DFT results

With RPBE-D3//r²SCAN+rVV10, we obtain for atomic N adsorbed on α-cristobalite SiO2(101) with 4.9 F per nm² (coverage 0.61 per nm², reacted: NO (with O from the surface, on Si)) (remark: not checked against measurements; other products may be lower) a reactive adsorption energy from the gas (negative if exothermic) of -0.95 eV.
Calculations on 1,3-dimethylimidazol-2-ylidene adsorbed on Si(100)-(2×1), with one OH and one H on each dimer, and every OH on the same side of the row (coverage 0.85 per nm², reacted: C5H9N2 (with H from the surface, unbound)) with rev-vdW-DF2//r²SCAN+rVV10 (remark: not checked against measurements; other products may be lower) yield a reactive adsorption energy from the gas (negative if exothermic) of -1.27 eV.